Calculated properties

At the r2SCAN+rVV10 level, the ligand transfer F* + HCl → Cl* + HF, which hands Cl to a top Sc atom (originally bonded to 6 F) on ScF3(100) surface at a six-coordinate site (1.62 nm² cell) shows a length of the Cl–Sc bond formed in the reaction, in the product geometry of 2.31 angstrom.